DFT results

compound  space group  system  functional  remark  result  measured
CaPdBr$_{6}$  R$\bar{3}$  -  RPBE  doubtful  hole mass (harmonic mean over directions) 3.384 m_e  -
Sr$_{3}$Ti$_{2}$ZrO$_{9}$  P4/mmm  -  PBE  -  hole mass (harmonic mean over directions) 1.458 m_e  -
Hf$_{2}$N$_{2}$S  P6$_{3}$/mmc  (0001) in-plane biaxial strain of -4.5%, no out-of-plane cell relaxation  PBEsol  -  hole mass (harmonic mean over directions) 0.406 m_e; energy relative to the unstrained cell 95.22 meV/atom; mean in-plane stress, positive in tension -26.98 GPa  -
ordered ZnS$_{0.8}$Te$_{0.2}$  R3m  -  PBE+D3(BJ)  doubtful: the gap is so narrow that the bands may be inverted  hole mass (harmonic mean over directions) 0.263 m_e  -
tetragonal strontium nickel molybdate  -  +3% uniaxial deformation along [100]  PBEsol  doubtful  hole mass (harmonic mean over directions) 0.681 m_e  -
NaCrSe$_{2}$  R$\bar{3}$m  -  r2SCAN  -  hole mass (harmonic mean over directions) 0.693 m_e; largest spin moment on one atom 3.138 μB  ordered moment = 2.36 μB (for Cr, powder neutron diffraction)
barium ditelluride  I4/mcm  (001) in-plane biaxial strain of +2%, no out-of-plane cell relaxation  r2SCAN  -  hole mass (harmonic mean over directions) 0.434 m_e; energy relative to the unstrained cell 7.081 meV/atom; mean in-plane stress, positive in tension 1.450 GPa  -
ordered Ga$_{0.125}$Sc$_{0.75}$In$_{0.125}$N  C2/m  -  PBEsol  -  hole mass (harmonic mean over directions) 0.328 m_e  -
perovskite potassium metatantalate  -  (001) in-plane biaxial strain of -1%  PBE  doubtful  hole mass (harmonic mean over directions) 1.498 m_e  -
ordered W$_{0.5}$Mo$_{0.5}$Te$_{2}$  P$\bar{3}$m1  (0001) in-plane biaxial strain of -1.6%  rev-vdW-DF2  -  hole mass (harmonic mean over directions) 0.590 m_e; mean in-plane stress, positive in tension -2.582 GPa  -
WMoS2Se2  P-6m2  -  LDA  -  hole mass (harmonic mean over directions) 0.759 m_e  -
SnGeSe2  Pmc21  +0.75% biaxial strain in the (001) plane  rev-vdW-DF2  -  hole mass (harmonic mean over directions) 0.383 m_e; energy relative to the unstrained cell 0.661 meV/atom; mean in-plane stress, positive in tension 0.609 GPa  -
SnSi$_{2}$O$_{6}$  C222  (100) in-plane biaxial strain of +3%, no out-of-plane cell relaxation  PBE  doubtful  hole mass (harmonic mean over directions) 2.350 m_e  -
Bi$_{5}$SbSeTe$_{8}$  -  2D sheet, -2% equibiaxial in-plane strain  PBEsol  -  hole mass (harmonic mean over directions) 0.308 m_e; energy relative to the unstrained cell 6.202 meV/atom; mean in-plane stress, positive in tension -1.592 N/m  -
ordered GaSe$_{0.5}$S$_{0.5}$  -  2D sheet, uniaxial strain of -1% parallel to the shortest primitive vector  PBE  doubtful  hole mass (harmonic mean over directions) 2.689 m_e  -
ordered InSe$_{0.625}$S$_{0.375}$  Cm  -  LDA  -  hole mass (harmonic mean over directions) 0.144 m_e  -
ordered Mg$_{0.5}$Zn$_{0.5}$Se$_{0.75}$Te$_{0.25}$  Pm  -  PBEsol  -  hole mass (harmonic mean over directions) 0.287 m_e  -
ordered In$_{0.5}$Ga$_{0.5}$AlO$_{3}$  R3  -  PBE+D3(BJ)  -  hole mass (harmonic mean over directions) 2.014 m_e  -
cubic perovskite rubidium trifluorocadmate  -  -  PBEsol  doubtful  hole mass (harmonic mean over directions) 0.909 m_e  -
BaSrTi2O6  Amm2  +1.5% uniaxial strain along [001], other dimensions held  PBE  doubtful  hole mass (harmonic mean over directions) 1.261 m_e  -
HfNF  F-43m  -  PBE+U  doubtful  hole mass (harmonic mean over directions) 1.305 m_e  -
Al$_{3}$B$_{5}$N$_{8}$  Pmm2  -  r2SCAN  doubtful  hole mass (harmonic mean over directions) 1.254 m_e  -
ordered AlP$_{0.5}$As$_{0.25}$Sb$_{0.25}$  Pmm2  pressurized to 1.5 GPa  PBE  -  hole mass (harmonic mean over directions) 0.365 m_e  -
CsPt2Se3  R-3m  +1% biaxial strain in the (0001) plane, other dimensions held  PBE  -  hole mass (harmonic mean over directions) 1.001 m_e  -